Computed values

Mg6Ir2Pd in P-3m1
functional: r²SCAN
average Bader charge of Mg: 1.53 e
average Bader charge of Ir: -3.78 e
average Bader charge of Pd: -1.62 e

Ca3Rh6Sn5 in Pmmn
functional: r²SCAN
average Bader charge of Ca: 1.41 e
average Bader charge of Rh: -0.85 e
average Bader charge of Sn: 0.17 e

C20H20N4 in P-1
functional: r2SCAN+rVV10
average Bader charge of C: 0.20 e
average Bader charge of H: 0.04 e
average Bader charge of N: -1.20 e

RbBa2Os3O12 in R-3m
functional: r²SCAN
average Bader charge of Rb: 0.87 e
average Bader charge of Ba: 1.68 e
average Bader charge of Os: 2.63 e
average Bader charge of O: -1.01 e

ScMg2Rh5P2 in P4/mbm
functional: r²SCAN
average Bader charge of Sc: 1.55 e
average Bader charge of Mg: 1.65 e
average Bader charge of Rh: -0.86 e
average Bader charge of P: -0.26 e

BaNiZn2Ga in P4/mmm
functional: r²SCAN
average Bader charge of Ba: 1.09 e
average Bader charge of Ni: -0.66 e
average Bader charge of Zn: -0.12 e
average Bader charge of Ga: -0.18 e

K2VO2(PO4) in P21/c
functional: r²SCAN
average Bader charge of K: 0.89 e
average Bader charge of V: 2.25 e
average Bader charge of P: 3.86 e
average Bader charge of O: -1.32 e

CsIn2PuI6 in P1
functional: r2SCAN+U
average Bader charge of Cs: 0.85 e
average Bader charge of In: 0.66 e
average Bader charge of Pu: 1.80 e
average Bader charge of I: -0.66 e

La2Zn2O5 in Pnma
functional: r²SCAN
average Bader charge of La: 2.13 e
average Bader charge of Zn: 1.27 e
average Bader charge of O: -1.36 e

Mg2SnBr6 in P-31m
functional: r2SCAN+rVV10
average Bader charge of Mg: 1.71 e
average Bader charge of Sn: 1.18 e
average Bader charge of Br: -0.77 e

PtIrO4 in I41md
functional: r²SCAN
average Bader charge of Pt: 1.73 e
average Bader charge of Ir: 1.88 e
average Bader charge of O: -0.90 e

AgMoSbO6 in P-31c
functional: r²SCAN
average Bader charge of Ag: 0.85 e
average Bader charge of Mo: 2.83 e
average Bader charge of Sb: 3.06 e
average Bader charge of O: -1.12 e

HfRh4Zn2In in P4/mmm
functional: r²SCAN
average Bader charge of Hf: 1.75 e
average Bader charge of Rh: -0.79 e
average Bader charge of Zn: 0.37 e
average Bader charge of In: 0.68 e

Sr2Pd4CuGa3 in P-4m2
functional: r²SCAN
average Bader charge of Sr: 1.42 e
average Bader charge of Pd: -0.84 e
average Bader charge of Cu: -0.07 e
average Bader charge of Ga: 0.20 e

ScZr2Ru in Immm
functional: r²SCAN
average Bader charge of Sc: 1.42 e
average Bader charge of Zr: 0.47 e
average Bader charge of Ru: -2.35 e

Tb11Pd4In9 in Cmmm
functional: r²SCAN
average Bader charge of Tb: 1.38 e
average Bader charge of Pd: -1.51 e
average Bader charge of In: -1.02 e